Crystal; Space group; Case; Theory; Remark; Result; lab value
Cu2SiS3 (010); Imm2; 10.8 Å thin film; PET-OMat-S+D3(BJ) (machine-learned potential); -; surface energy γ 0.58 J/m^2; -
AgSbTe2; C2/m; -; DFT (r2SCAN); -; formation enthalpy -0.10 eV per atom; AgSbTe2 (Fm-3m): formation enthalpy -44.5 kJ/mol (298 K, EMF)
LiCeCu2P2; -; (11-20)-oriented slab, ~8 Å thick, outermost Ce replaced by Lu; BEEF-vdW; -; magnetic moment per atom 0.08 μB/atom; -
YNb2Pd9; P4/mmm; point defect Ta_Nb, sublattice concentration 1/8; DFT (r2SCAN); -; ΔE_sub -0.14 eV; -
NiCu3; Pmmn; -; HSE12s; -; computed band gap 0.00 eV; Cu0.75Ni0.25 (alloy, Fm-3m): band gap 0 eV (metallic, no gap)
ScIn2AlO6; C2/m; point defect As_O (3-fold site), sublattice concentration 1/24; r²SCAN+D3(BJ)-ATM; doubtful: it includes the strain energy of another functional's geometry; ΔE_sub 6.60 eV; -
Ti5Co6Zn (001); Immm; 18.6 Å thin film; DFT (r2SCAN); doubtful; surface energy γ 2.60 J/m^2; -
In2TeSe; P-3m1; -; HSE12s; -; computed band gap 0.95 eV; -